{"formula": "tetragonal Np2Pd2In", "sg": "P4/mbm", "xc": "r2SCAN", "states at the Fermi level [per eV per atom]": 0.54}
{"formula": "HfAuZn11", "sg": "C2/m", "xc": "r2SCAN", "states at the Fermi level [per eV per atom]": 0.21}
{"formula": "MnIr3Al4", "sg": "Pmmm", "xc": "r2SCAN", "states at the Fermi level [per eV per atom]": 0.32}
{"formula": "rhombohedral BaPtSi2", "sg": "R-3m", "xc": "r2SCAN", "states at the Fermi level [per eV per atom]": 0.32}